DFT results

## Bi3Au3Sr4Ba2 (No. 139)
DFT-HSE06 results
calculated direct gap Eg^dir: 1.03 eV